First-principles data

Q: What does PBEsol+DMFT give for TiFe2Ga5 [I4/mmm]?
A: The long-time d-shell moment in the paramagnet (maximum over sites) is 1.737 μB, the maximum equal-time d-shell moment is 2.266 μB and the quasiparticle mass renormalisation is 4.108.

Q: What does PBEsol+DMFT give for Ru4IrCo [P3m1] (-2.4% uniaxial strain along [11-20], other dimensions held)?
A: The long-time d-shell moment in the paramagnet (maximum over sites) is 0.508 μB, the maximum equal-time d-shell moment is 1.572 μB and the quasiparticle mass renormalisation is 1.434.

Task: estimate the PBEsol+DMFT result for Mn8P2Sb5As [Cm].
Answer: long-time d-shell moment in the paramagnet (maximum over sites) 2.356 μB and maximum equal-time d-shell moment 2.825 μB

Task: estimate the PBEsol+DMFT result for NiAl4 [I4/m] (-2.4% biaxial strain in the (001) plane).
Answer: long-time d-shell moment in the paramagnet (maximum over sites) 0.049 μB, maximum equal-time d-shell moment 0.986 μB and quasiparticle mass renormalisation 1.092